Simulation summary

Task: estimate the PBEsol result for AgCaGaLa (F-43m).
Answer: Debye temperature (elastic) 229.2 K